DFT results

Within r²SCAN on HSE06 geometries, the arsenic–silicon complex (As_Ge–Si_Ge) in rutile germania [P4_2/mnm] (charge 0, spin 1/2, about C2v symmetry, nucleus: Ge with 6 O at 1.86 to 1.91 Å, 3.48 Å from the atom with the most spin, mean of 2 alike) (remark: this charge is never the stable one) is found to have a quadrupole coupling eQVzz/h of ⁷³Ge of 16.9 MHz and a net spin on the atom (in its Voronoi cell) of 0.006 electrons.